First-principles data

PBEsol gives tetragonal Cs2MoOCl5 [I4mm] a lowest optical phonon at the zone centre (negative if imaginary) of 19.76 cm⁻¹. PET-MAD-S 1.6 (machine-learned potential) gives tetragonal BaAgGaGe2 [I-4m2] a lowest optical phonon at the zone centre (negative if imaginary) of 26.48 cm⁻¹. PBEsol gives orthorhombic Ba2AuSe [Cmcm] a lowest optical phonon at the zone centre (negative if imaginary) of 25.05 cm⁻¹. EAM (force field) gives Ag8Cu [P-1] a lowest optical phonon at the zone centre (negative if imaginary) of 67.98 cm⁻¹.